Calculated properties

We ran r²SCAN+rVV10 on Mo4SSe3Te4 in Cm (at 2 GPa) and found that its distance from S to its farthest first-shell neighbor is 2.427 angstrom and its volume change is -4.418 %.